DFT results

According to r2SCAN+U, Mn2O(PO4) (space group No. 15) has an effective electron mass at 8° to the c direction of 1.5 m₀, an effective electron mass at 8° to the a* axis of 17 m₀ and an electron mass parallel to the b-axis of 40 m₀.

At the r2SCAN+U level, Fe7O4(PO4)4 (space group No. 2) shows a m_e* at 2° from [11−1] of 0.97 m₀ and a m_e* at 18° from [011] of 26 m₀.

At the r2SCAN+U level, Mg3FeO4 (magnesium iron oxide) (space group No. 2) shows an electron effective mass along a of 2.9 m₀, a m_e* at 12° from [01−1] of 15 m₀ and an effective electron mass at 23° to the b* axis of 23 m₀.

According to r2SCAN+rVV10, C16H28Cl2N4NiO8 (space group No. 2) has a m_e* at 2° from [011] of 16 m₀.

According to r2SCAN meta-GGA, Na2CaNbF8 (sodium calcium niobium fluoride) (space group No. 119) has a conduction-band effective mass parallel to the ab plane of 13 m₀ and an electron mass parallel to the c-axis of 48 m₀.

According to r2SCAN+rVV10, YSbTe (space group No. 62) has an electron effective mass along a of 0.31 m₀, an electron mass parallel to the b-axis of 0.55 m₀ and an electron mass parallel to the c-axis of 0.64 m₀.

According to r2SCAN meta-GGA, Np2O2Te (space group I4/mmm) has a conduction-band effective mass parallel to the ab plane of 2.3 m₀ and an electron mass parallel to the c-axis of 2.8 m₀.

According to r2SCAN meta-GGA, K2B12F12·4H2O (space group P-1) has a m_e* at 4° from [111] of 0.70 m₀, a m_e* at 12° from [1−10] of 0.85 m₀ and a m_e* at 16° from [11−1] of 0.93 m₀.